monoclinic TiSi2O6 (space group C2) by PBEsol => calculated Eg 4.27 eV
monoclinic GeSi3C3Sn (space group Cm), +1% (100) biaxial strain by PBE => mean atomic volume 14.3 Å³/atom
cubic strontium titanate (space group Pm-3m), under uniaxial strain of -2.4% in the [111] direction by GW (G₀W₀@PBEsol) => calculated Eg 3.35 eV; vs lab value: unstrained SrTiO3 (Pm-3m): band gap = 3.2 eV (298 K)
orthorhombic Ru3Cu (space group Pmm2) by PBEsol => mean atomic volume 13.0 Å³/atom
orthorhombic TiZrGe (space group Cmcm) by PBEsol => formation enthalpy -0.68 eV atom⁻¹
trigonal ordered Zr0.25Ti0.75Se1.25Te0.75 (space group P3m1) by rev-vdW-DF2 (remark: doubtful: the average over energy may be far from the value at the Fermi level itself, and can even change the other way) => electronic density of states near the Fermi level (within about 0.4 eV) 0.397 states/eV per atom
KBiO2 (space group R-3m) by SevenNet-0 (machine-learned potential) => elastic constant C44 24.00 GPa, VRH Poisson's ratio 0.271, aggregate compressional wave velocity VP 3.910 km s⁻¹, isotropic aggregate VS 2.193 km s⁻¹, θD from the mean sound velocity 277.1 K
tetragonal Co2NiPtCu4 (space group P4mm) by PBE => electronic density of states near the Fermi level (within about 0.2 eV) 0.747 states/eV per atom, spin polarisation of the electronic states near the Fermi level -53.48 %, largest local spin magnetic moment μ_spin 1.726 μ_B
L1₁-ordered CuPt, at the lattice parameters of NiPt by MS2 (remark: doubtful) => electronic density of states near the Fermi level (within about 0.2 eV) 0.410 states/eV per atom
hexagonal NbCu (space group P-6m2) by LDA => formation enthalpy 0.25 eV atom⁻¹
trigonal Ti3MoS7Se (space group P3m1), ε = +3.6% along [11-20], all other strain components zero by WC => calculated Eg 0.00 eV
trigonal In2Ga2N3As (space group P3m1) by r²SCAN+D3(BJ) (remark: doubtful: the k-mesh, or the interpolation on it, may be too coarse) => electronic density of states near the Fermi level (within about 0.2 eV) 0.151 states/eV per atom